| Crystal | Space group | Case | Theory | Remark | γ_surf [J m-2] |
|---|---|---|---|---|---|
| orthorhombic MgTe2Zn(110) slab | No. 26 | 7.8 Å thick layer | PET-OMat-S (machine-learned potential) | - | 0.23 |
| monoclinic NiPdSi2(100) slab | No. 4 | 9.1 Å thick layer | MACE-MPA-0 (machine-learned potential) | - | 1.05 |
| orthorhombic GaInN2(010) slab | No. 26 | 11.7 Å thick layer | PET-MAD-S 1.6 (machine-learned potential) | - | 1.59 |
| w-boron nitride(11-20) slab | No. 186 | 10.2 Å thick layer | r2SCAN | doubtful: it includes the strain energy of another functional's geometry | 2.39 |
| HfO2 | P42/nmc | (100) surface, 7.2 Å film | PBE | - | 0.97 |
| hexagonal TiN (titanium nitride) | No. 187 | (11-20) face, 10.1 Å thick layer | PBEsol | - | 2.56 |
| CaF2-type nickel disilicide(110) slab | - | 9.5 Å thick layer | vdW-DF2 | doubtful: it includes the strain energy of another functional's geometry | 0.60 |
| trigonal CSi2(11-20) slab | No. 156 | 8.0 Å thick layer | non-SCC DFTB (tight binding) | - | 1.36 |
| hexagonal C2NbTa(11-20) slab | No. 187 | 9.1 Å thick layer | PBE | doubtful: it includes the strain energy of another functional's geometry | 2.49 |
| orthorhombic NiSi (nickel monosilicide) | No. 59 | (001) face, 9.4 Å thick layer | PW91 | doubtful: it includes the strain energy of another functional's geometry | 1.42 |
| rock-salt LiBr | Fm-3m | (001) surface, 10.8 Å film | PBEsol | - | 0.14 |
| monoclinic BiBrCdS2(110) slab | No. 12 | 7.8 Å thick layer | revPBE | - | 0.20 |